Task: estimate the rev-vdW-DF2//r2SCAN+rVV10 result for Mo(CO)6 adsorbed on a full inhibitor layer of octylphosphonic acid (bound by OctPO3H2 + OH* → PC8H18O3* + H2O; 4.1 per nm²), less one molecule per cell, on amorphous SiO2 with 4.1 OH per nm² (1.45 nm² cell) (remark: not checked against measurements; one patch of a glass that a learned potential made; the reference layer relaxed to a lower form; the slab has a lower form).
Answer: molecular adsorption energy (negative if bound) -0.43 eV

Q: What does rev-vdW-DF2//r2SCAN+rVV10 give for tetrakis(dimethylamido)hafnium adsorbed on a full inhibitor layer of 1-octanethiol (bound by OctSH → C8H17S* + ½ H2; 6.1 per nm²), less one molecule per cell, on bare W(110) (1.48 nm² cell) (remark: not checked against measurements)?
A: The molecular adsorption energy (negative if bound) is -0.52 eV.

Task: estimate the HSE06-D3(BJ)//r2SCAN+rVV10 result for H2O adsorbed on a full inhibitor layer of 2,2,6,6-tetramethyl-3,5-heptanedione (enol) (bound by Hthd + OH* → C11H19O2* + H2O; 1.7 per nm²) on amorphous HfO2 surface with an OH density of 6.7 nm⁻² (1.19 nm² supercell) (remark: r2SCAN+rVV10 missed its lab check on layers' densities and losses; one patch of a glass that a learned potential made).
Answer: molecular adsorption energy (negative if bound) -1.02 eV

Q: What does r2SCAN+rVV10 give for bis(acetylacetonato)dicarbonylruthenium adsorbed on a full inhibitor layer of acetylacetone (enol) (bound by Hacac → C5H7O2* + ½ H2; 2.5 per nm²), less one molecule per cell, on bare Ru(0001) (1.57 nm² cell) (remark: not checked against measurements)?
A: The molecular adsorption energy (negative if bound) is -1.99 eV.